Ca2Fe3O7 (space group C2/m, no. 12); r2SCAN+U; calculated density: 4.65 g cm⁻³; energy above the convex hull of competing phases: 59 meV/atom; electronic DOS g(E_F): 0.07 per eV per atom
LiCo6Ge4P2 (space group P6/mmm, no. 191); PBE; calculated density: 7.35 g cm⁻³; energy above the convex hull of competing phases: 29 meV/atom; cohesive energy of the solid: 4.50 eV atom⁻¹; electronic DOS g(E_F): 0.28 per eV per atom
Sr10Mn7Re8O44 (space group R-3); r2SCAN+U; calculated density: 6.15 g cm⁻³; energy above the convex hull of competing phases: 34 meV/atom; electronic DOS g(E_F): 0.12 per eV per atom
CsMn2F6 (space group Imma, no. 74); r2SCAN+U; calculated density: 3.97 g cm⁻³; energy above the convex hull of competing phases: -4 meV/atom
Na2OsIr3B4 (space group C2, no. 5), spin-paired calculation; r2SCAN; calculated density: 9.93 g cm⁻³; cohesive energy of the solid: 5.89 eV atom⁻¹; electronic DOS g(E_F): 0.39 per eV per atom
Tl2PtS2 (space group Immm, no. 71); r2SCAN; calculated density: 9.02 g cm⁻³; energy above the convex hull of competing phases: 33 meV/atom; cohesive energy of the solid: 3.61 eV atom⁻¹; electronic DOS g(E_F): 0.07 per eV per atom
RbCrH2S (space group Cmcm, no. 63); r2SCAN; calculated density: 2.78 g cm⁻³; cohesive energy of the solid: 3.00 eV atom⁻¹
KLiPt (space group P6_3/mmc, no. 194); r2SCAN; calculated density: 5.40 g cm⁻³; energy above the convex hull of competing phases: 303 meV/atom; cohesive energy of the solid: 2.83 eV atom⁻¹
Mn3(NH3)S3 (space group P2_1/m, no. 11); r2SCAN+rVV10; calculated density: 3.47 g cm⁻³; cohesive energy of the solid: 3.91 eV atom⁻¹
VTe2 (space group R3m, no. 160); r2SCAN; calculated density: 6.18 g cm⁻³; energy above the convex hull of competing phases: 130 meV/atom; cohesive energy of the solid: 3.48 eV atom⁻¹
PO2 (space group R3m); PBE; calculated density: 1.84 g cm⁻³; energy above the convex hull of competing phases: 26 meV/atom; cohesive energy of the solid: 5.02 eV atom⁻¹; vs measured: PO2 (phase not stated): density 2.54 g/cm³ (single crystal, 296 K)
Pa4U (space group C2/m, no. 12); r2SCAN; calculated density: 16.12 g cm⁻³; energy above the convex hull of competing phases: 60 meV/atom; cohesive energy of the solid: 6.13 eV atom⁻¹; electronic DOS g(E_F): 2.06 per eV per atom
Zn2GaCr3Se8 (space group R-3m, no. 166); r2SCAN; calculated density: 5.55 g cm⁻³; energy above the convex hull of competing phases: 34 meV/atom; cohesive energy of the solid: 3.41 eV atom⁻¹
YCoSi3 (space group Cmcm); r2SCAN; calculated density: 4.95 g cm⁻³; energy above the convex hull of competing phases: 53 meV/atom; cohesive energy of the solid: 5.14 eV atom⁻¹; electronic DOS g(E_F): 0.31 per eV per atom
gamma-Be2(BO3)F; r2SCAN; calculated density: 2.24 g cm⁻³; energy above the convex hull of competing phases: -61 meV/atom; cohesive energy of the solid: 6.32 eV atom⁻¹
NbVCl6 (space group R-3, no. 148); r2SCAN+U; calculated density: 3.20 g cm⁻³; energy above the convex hull of competing phases: 77 meV/atom
CaBiF6 (space group R-3, no. 148); r2SCAN; calculated density: 4.28 g cm⁻³; energy above the convex hull of competing phases: 91 meV/atom; cohesive energy of the solid: 4.12 eV atom⁻¹
EuAsCl (space group Pnma); PBE; calculated density: 5.60 g cm⁻³; energy above the convex hull of competing phases: 65 meV/atom; cohesive energy of the solid: 3.68 eV atom⁻¹
Cs3AuSe (space group R3c); r2SCAN+rVV10; calculated density: 4.27 g cm⁻³; energy above the convex hull of competing phases: 139 meV/atom; cohesive energy of the solid: 2.55 eV atom⁻¹
V3MoO8 (space group Cmmm); r2SCAN; calculated density: 5.13 g cm⁻³; cohesive energy of the solid: 6.03 eV atom⁻¹
PbReO3 (space group Pm-3m); r2SCAN; calculated density: 11.45 g cm⁻³; energy above the convex hull of competing phases: 118 meV/atom; cohesive energy of the solid: 5.15 eV atom⁻¹
PtS2O7 (space group Pnc2, no. 30); r2SCAN+rVV10; calculated density: 3.69 g cm⁻³; energy above the convex hull of competing phases: 38 meV/atom; cohesive energy of the solid: 4.24 eV atom⁻¹
ZrTiO4 (space group Pnnm); r2SCAN+rVV10; calculated density: 4.40 g cm⁻³; cohesive energy of the solid: 7.25 eV atom⁻¹; vs measured: ZrTiO4 (orthorhombic, Pbcn): density 5.15 g/cm³ (theoretical density from unit cell)
Eu3(PO4)2 (space group P-3, no. 147); r2SCAN; calculated density: 4.95 g cm⁻³; cohesive energy of the solid: 5.73 eV atom⁻¹
KCu2NbSe4 (space group Ama2, no. 40); r2SCAN+rVV10; calculated density: 4.72 g cm⁻³; energy above the convex hull of competing phases: -3 meV/atom; cohesive energy of the solid: 4.18 eV atom⁻¹
ScZr3Cl4 (space group C2/m); r2SCAN+D4; calculated density: 4.16 g cm⁻³; electronic DOS g(E_F): 0.087 per eV per atom
TlC4O2F2 (space group P-1); r2SCAN+rVV10; calculated density: 4.69 g cm⁻³; energy above the convex hull of competing phases: 262 meV/atom; cohesive energy of the solid: 5.42 eV atom⁻¹
V2MnB2 (space group P4/mbm, no. 127); r2SCAN; calculated density: 6.43 g cm⁻³; cohesive energy of the solid: 5.68 eV atom⁻¹; electronic DOS g(E_F): 0.567 per eV per atom
PbTiSiO5 (space group C2/c); r2SCAN; calculated density: 6.06 g cm⁻³; energy above the convex hull of competing phases: 20 meV/atom; cohesive energy of the solid: 6.01 eV atom⁻¹
Li2PdF6 (space group P42/mnm); r2SCAN+rVV10; calculated density: 4.14 g cm⁻³; energy above the convex hull of competing phases: -128 meV/atom; cohesive energy of the solid: 3.77 eV atom⁻¹; vs measured: density 4.02 g/cm³ (Na2SnF6 type, X-ray)
MgGa2SiN4 (space group Cmc2_1, no. 36); PBE; calculated density: 4.56 g cm⁻³; energy above the convex hull of competing phases: 43 meV/atom; cohesive energy of the solid: 4.81 eV atom⁻¹
K2CuVS4 (space group Fddd, no. 70); r2SCAN+rVV10; calculated density: 2.78 g cm⁻³; energy above the convex hull of competing phases: -21 meV/atom; cohesive energy of the solid: 4.10 eV atom⁻¹